compound, space group, theory, remark, result
half-Heusler ZrNiSn, F-43m, the RPA on formation and cohesion (on r2SCAN's orbitals), from hcp Zr and white Sn, ΔEf^RPA -0.78 eV per atom
Li8FeCo7Ge8, P-4m2, r2SCAN meta-GGA, -, K0 57 GPa